PBEsol gives rock-salt YAs (remark: doubtful) a λ_ep of 0.109.